First-principles data

CsRbIn₂Te₄ [P4/nbm, No. 125] by r2SCAN+rVV10 → bulk modulus B0 20 GPa
SrLa₃Al₄O₁₂ [R3̄m, No. 166], neutral vacant O site, at the O-rich extreme by DFT (r2SCAN) → defect formation enthalpy ΔHf 0.29 eV
CuHgBeGaTe₄ (103) [I4̄, No. 82] by r2SCAN+rVV10 → specific surface energy 0.52 J m-2
LaCoC₂ [Amm2, No. 38] by DFT (r2SCAN) → ρ_calc 6.77 g/cm³, decomposition energy (negative if stable) 21 meV/atom, E_coh 6.26 eV atom⁻¹, Fermi-level density of states 0.30 per eV per atom
Zn₁₆ReP₇N₂₄ [Pm, No. 6], gap: own, wavelength: 589, thickness: 500 by DFT (r2SCAN) → theoretical optical absorption edge minus bandgap 1.34 eV, theoretical Kane energy at the minimum direct band gap 0.00 eV, real part of the complex refractive index at 589 nm 2.33, birefringence Δn at 589 nm 0.033
In₃₁MoSe₄₀S₈ [P1, No. 1] by r2SCAN+rVV10 → maximum on-site magnetic moment 1.87 μ_B, spontaneous magnetization 0.00 T, E(lowest non-FM order) − E(FM) -3 meV per magnetic atom
Lu2MnHf2N5 [C2/m] by DFT (r2SCAN) → ΔEf -1.74 eV atom⁻¹
BeSi₄O₉ [C2, No. 5] by DFT (r2SCAN) → ρ_calc 2.64 g/cm³, decomposition energy (negative if stable) 17 meV/atom, E_coh 6.41 eV atom⁻¹